Calculated properties

WSi2 (tungsten disilicide) (I4/mmm, No. 139), migration of the Sb interstitial by DFT (r2SCAN) -> Sb magnetic moment at the saddle point 0 μ_B, saddle-point relaxation volume 35.9 Å³, minimum Sb-Si distance at the transition state 2.41 Å, minimum Sb-W distance at the transition state 2.64 Å